Simulation summary

r2SCAN+D3(BJ) gives BaAlGaB2O7 (R3) (remark: doubtful: it includes the strain energy of another functional's geometry) a mixing enthalpy with respect to R32 BaGa2B2O7 and R32 BaAl2B2O7 of -2.210 meV per atom.